{"formula": "LuAM (LuAM)", "xc": "HSE06", "computed smallest direct band-gap energy Eg,dir [eV]": 5.85, "computed band-gap energy (incl. SOC) [eV]": 5.62}
{"formula": "BaLaAuSe3", "sg": "P21/m", "xc": "HSE06", "computed smallest direct band-gap energy Eg,dir [eV]": 1.44, "computed band-gap energy (incl. SOC) [eV]": 1.37, "computed direct band gap with SOC [eV]": 1.40}